First-principles data

- single Mn adatom on 1L-WSe2: r²SCAN+rVV10 nearest-neighbor Se distance at the lowest-energy site 2.66 Å, adsorption height at the most stable site, measured from the clean surface's topmost atom 1.87 Å, Bader charge at the preferred adsorption site 0.56 e, adatom local spin magnetic moment, magnitude, by Hirshfeld analysis at the energetically most favourable site 5.17 μ_B